1. perovskite YbMnO3: HSE06 net moment 1.0 μB/atom
2. Al2CS in P-4m2: r2SCAN net moment 0.0 μB/atom
3. NbRuBe4 in F-43m: r2SCAN net moment 0.0 μB/atom
4. ZrGeSb in P4/nmm, #129: r2SCAN net moment 0.0 μB/atom